First-principles data

| formula | space group | functional | E_f [eV/atom] |
|---|---|---|---|
| Cu2IrGa | P4/mmm | r²SCAN | -0.2 |
| ZrTiPdPtSi2 | I2_12_12_1 | HSE | -1.0 |
| La6SbAs2Te3 | C2/m | N12 | -1.5 |
| Mg2TiAl | P4/mmm | DFT-LDA | -0.1 |
| Al4P3Bi | R3m | GGA-PBEsol | -0.3 |
| TiRh4 | I4/mmm | MS-B86bl | -0.3 |
| Ga5N2As3 | I-4m2 | HSE | -0.2 |
| KNaLiVTe4 | I-4 | DFT-LDA | -0.6 |